Calculated properties

r2SCAN+rVV10 predicts that t-phase HfO2 (P42/nmc) with 3.12% Ca (cation-site basis) and 1.56% compensating O vacancies (O-site basis) (epitaxial constraint: polar phase (001), biaxial strain -2%, orientation of lowest energy for this phase, 1 SQS, Hf31CaO63) has an ECN of Ca of 6.7, an average length of bonds to Ca of 2.297 Å, an ECN of Hf of 6.8, an average length of bonds to Hf of 2.129 Å, an ECN of O of 3.4 and an average length of bonds to O of 2.132 Å.
HSE06 ΔSCF on r2SCAN geometries predicts that a Zn atom (neighbours O at 1.92, 1.98 and 2.00 Å; H at 1.68 Å; nearest metal In at 2.79 Å; 1.68 Å from the defect) at interstitial H (charge -1; as H on metal; nearest metals Zn at 1.7 Å, In at 1.9 Å, Zn at 2.5 Å, Ga at 3.0 Å and In at 3.1 Å) in amorphous phase of In-Ga-Zn-O with 3:1:1 cation stoichiometry (remark: not checked against measurements; a learned potential made the glass; usually not the lowest form at this charge; without the cell's charged background, about 0.2 eV higher per unit of positive charge) has a XPS chemical shift ΔE_b of the Zn 2p level relative to its mean in the defect-free film of 0.17 eV.
scalar-relativistic CCSD(T) gives an isolated neutral Br–Tl atom pair (unrestricted formalism, lowest electronic state obtained) (remark: unlike r2SCAN's) a N_α − N_β at R = 0.5 Å of 2, a N_α − N_β at R = 0.6 Å of 0.00 and a N_α − N_β at R = 0.7 Å of 0.00.
rev-vdW-DF2 gives the reaction Rh(EtCp)(cod)* → Rh(EtCp)* + cod* on Rh(111) (cod: 1,5-cyclooctadiene) (remark: DFT didn't follow the whole path) a Rh–C distance in the transition state, breaking bond of 2.18 Å, an imaginary frequency of the transition state (magnitude, rigid slab) of 183 cm⁻¹, a Q_ads^TS (Bader, net) of 0.29 e and a zero-point energy contribution to the forward activation barrier of -0.14 eV.
r2SCAN+rVV10 predicts that (tert-butyl)(dimethylamino)dimethylsilane adsorbed on amorphous HfO2 with 6.7×10¹⁴ OH/cm² (supercell area of 1.19 nm²) (remark: one patch of a glass that a learned potential made) has a Δμ per cell on adsorption (positive for positive end outward) of 0.25 e Å, a zero-point correction to the adsorption energy, ΔE_ZPE of 0.08 eV and an entropy of adsorption in the harmonic approximation at 250 °C and 1 bar of -216 J/(mol K).
RPBE//r2SCAN+rVV10 predicts that the reaction Al* + 3 F* + 2 Hacac(g) → Al vacancy + AlF(acac)2(g) + 2 HF(g) at a top Al atom (originally bonded to 5 F) on α-AlF3(01-12), 5c site (cell area 1.92 nm²) (remark: r2SCAN+rVV10 missed its lab check on which materials etch) has a net reaction energy per atom removed of 2.72 eV.
a collision-limit estimate on ωB97M(2)//PBE0-D3(BJ) predicts that the gas-phase reaction GeH3(NMe2) → GeH2(NMe2) + H (remark: not checked against measurements) has a log₁₀ of the upper-bound high-pressure-limit rate coefficient in s⁻¹ at 200 °C of -20.2, a log₁₀ of the upper-bound high-pressure-limit rate coefficient in s⁻¹ at 300 °C of -13.7 and a log₁₀ of the upper-bound high-pressure-limit rate coefficient in s⁻¹ at 400 °C of -9.2.
harmonic transition-state theory on optB88-vdW//rev-vdW-DF2 gives the reaction SiH2Cl* → SiHCl* + H* on Si-terminated TaSi2(10-12) (remark: the same calculation in rev-vdW-DF2 missed its lab check on barriers; further bonds break past the saddle) a log10(k_1/s⁻¹), forward step, T = 200 °C of 13.0, a log10(k_1/s⁻¹), forward step, T = 300 °C of 13.1, a log10(k_1/s⁻¹), forward step, T = 400 °C of 13.1 and a lg(k_rev/s⁻¹) at 300 °C, site-normalised, unit coverages of 10.3.
r2SCAN+rVV10 predicts that the reaction GeH2* → GeH* + H* (decomposition of an adsorbed fragment; the group's H moves to a surface Ge atom that is two bonds from its site) bridging the two atoms of one dimer (Ge and Ge) on Si(001) 2×1 surface with the first layer replaced by Ge, without co-adsorbates (surface supercell of 2.36 nm²) has a ΔE_ZPE of activation of -0.11 eV.
TASK predicts that interstitial hydrogen near the interface between amorphous Al2O3 and the underlying amorphous InGa3Zn2O8 (within amorphous InGa3Zn2O8, 1.4 Å off interface 2, attached to 1 O in charge state q = +1, to 2 Ga in charge state q = -1) (remark: one site in one model; the same calculation in HSE06 missed its lab check) has a disproportionation energy U_eff for 2 D^q → D^(q+1) + D^(q−1), q = 0 of -3.77 eV.
r2SCAN with half a core hole predicts that an O atom (neighbours Zn at 1.96 Å (which has 4 O), In at 2.04 Å (5 O), In at 2.15 Å (5 O), In at 2.41 Å (6 O)) in amorphous phase of In-Ga-Zn-O with 5:1:3 cation stoichiometry (quenched structure 4, no defects, broadening of 1 eV, energy axis shifted so the ZnO peak matches experiment) (remark: not checked against measurements; a learned potential made the glass) has an absolute height of the 1st of 2 peaks in the oxygen K-edge absorption spectrum of 0.92 Mb and an O K-edge absorption cross section at the 2nd of 2 peaks of 1.02 Mb.
HSE06 (relaxed in HSE06) gives a single H2O inserted into amorphous In-Ga-Zn oxide (1:3:6 cation ratio) as an intact molecule or an OH pair (at a site beside a void where it rests at charge 0 as two hydroxyls, with O bonded to Zn at 2.01 Å, Zn at 2.22 Å, In at 2.28 Å, and O bonded to Ga at 2.06 Å, In at 2.17 Å, In at 2.20 Å) (remark: a learned potential made the glass; not checked against measurements, and a related check on crystals missed; one site in one model) an energy difference ΔE (two hydroxyls minus intact molecule) of -0.58 eV.